{"compound": "K7NaO4", "space_group": "Imm2", "method": "GGA-PBEsol", "remark": "doubtful", "orientationally averaged effective hole mass (harmonic average) [m0]": 4.501}